When lithium at the nickel position in HfNi2Si2 (I4/mmm) (substitution level 1/10) is calculated with HISS, the mean density of states in a window of roughly ±0.4 eV centred on EF is 0.297 states/eV per atom.